Computed values

r2SCAN on r2SCAN+rVV10 geometries predicts that a surface Ir atom (bonded to 9 Ir, and to C of the adsorbate; 1.1 Å below the adsorbate-free surface's top heavy atom) beside intact adsorbed CO on p(2×2)-O/Ir(111) (0.25 ML, fcc hollow) (θ = 0.98 nm⁻²) has a Bader charge of Ir (ground state) of 0.10 e and a Bader charge of Ir (with the core hole, counting its charge) of -0.07 e.